Simulation summary

O$_{2}$ on β-Si$_{3}$N$_{4}$(0001) with 6.0 Si-H and 6.0 NH per nm² (associative (non-dissociative) adsorption at 0.67 nm⁻²) was studied in HSE06-D3//r²SCAN+rVV10 (remark: not checked against measurements; at best metastable, as a reacted form is lower in r2SCAN+rVV10; a bond of the surface opens), where its adsorption energy (negative if bound) equals -1.72 eV. HNMe2 adsorbed on bare amorphous HfO2 (associative (non-dissociative) adsorption at 0.84 nm⁻²) was studied in rev-vdW-DF2//r²SCAN+rVV10 (remark: not checked against measurements; one small patch, and a learned potential made the glass), where its adsorption energy (negative if bound) equals -1.84 eV. Within rev-vdW-DF2, CH3CH(CH3)OH adsorbed on Ru(0001) precovered with 0.6 cymene per nm² (1.59 nm² cell, cymene: p-cymene) (remark: this method missed its lab check on clean surfaces) is found to have an adsorption energy (negative if bound) of -0.85 eV. Al(CH3CH(CH2)CH3)3 adsorbed on Al-terminated θ-CuAl2(001) precovered with 1.1 iPr-amd per nm² (1.83 nm² cell, iPr-amd: N,N'-diisopropylacetamidinate) was studied in RPBE//rev-vdW-DF2 (remark: the same calculation in rev-vdW-DF2 missed its lab check on clean surfaces; an adsorbed state may be short-lived), where its adsorption energy (negative if bound) equals 1.53 eV. Within RPBE//rev-vdW-DF2, SiH$_{3}$N(CH$_{3}$)$_{2}$ on Si-terminated tetragonal MoSi$_{2}$(112) in the presence of preadsorbed chlorine (8.1 × 10¹⁴ atoms/cm²) (periodic surface cell of 1.24 square nanometres) (remark: the same calculation in rev-vdW-DF2 missed its lab check on clean surfaces; the surface itself rearranges; the layer has a lower arrangement that the search missed; may include a further rebuilding of the surface) is found to have an adsorption energy (negative if bound) of 0.39 eV. Within ωB97M-V//r²SCAN+rVV10, HNMe2 adsorbed on AlN(10-10), with one OH on each top Al and one H on each top N (coverage 1.08 per nm², intact) (remark: not checked against measurements; the surface is metastable, as it has a lower form) is found to have an adsorption energy (negative if bound) of -0.59 eV. Within RPBE-D3//r²SCAN+rVV10, WCl$_{5}$ at the mono-Cl-terminated Si(111) surface, one Cl per topmost Si (associative (non-dissociative) adsorption at 0.87 nm⁻²) (remark: not checked against measurements) is found to have an adsorption energy (negative if bound) of -0.35 eV. Within RPBE//rev-vdW-DF2, Ni(CO)$_{4}$ on the Ni-terminated (100) surface of δ-Ni$_{2}$Si (axes b < a < c) bearing 2.9 N(CH$_{3}$)$_{2}$ species per nm² (periodic surface cell of 1.05 square nanometres) (remark: the same calculation in rev-vdW-DF2 missed its lab check on clean surfaces; the layer rearranges into a higher form than its reference, and a lower one may exist; an adsorbed state may be short-lived; it may split as it lands) is found to have an adsorption energy (negative if bound) of 0.16 eV and a change in adsorption energy from the clean surface (positive if weaker) of 1.15 eV. Within ωB97M-V//r²SCAN+rVV10, NF3 adsorbed on fluorinated bixbyite In2O3(111), with 3.4 bridging F per nm² (coverage 0.56 per nm², intact) (remark: not checked against measurements; at best metastable, as a reacted form is lower in r2SCAN+rVV10) is found to have an adsorption energy (negative if bound) of -0.41 eV. Within rev-vdW-DF2//r²SCAN+rVV10, N$_{2}$H$_{4}$ on bare tetragonal rutile SnO$_{2}$(110) (associative (non-dissociative) adsorption at 0.78 nm⁻²) (remark: depends on the slab's thickness) is found to have an adsorption energy (negative if bound) of -2.25 eV. Within rev-vdW-DF2//r²SCAN+rVV10, O$_{3}$ on GaAs(110) with every top Ga capped by one OH and every top As capped by one H (associative (non-dissociative) adsorption at 0.74 nm⁻²) (remark: not checked against measurements; the surface is metastable, as it has a lower form; at best metastable, as a reacted form is lower in r2SCAN+rVV10; a bond of the surface opens) is found to have an adsorption energy (negative if bound) of -1.72 eV. Ti(OiPr)4 adsorbed on hydroxylated β-Ga2O3(010), with 5.8 terminal OH and 5.8 bridging OH per nm² (associative (non-dissociative) adsorption at 0.49 nm⁻²) was studied in RPBE-D3//r²SCAN+rVV10 (remark: not checked against measurements), where its adsorption energy (negative if bound) equals -1.51 eV.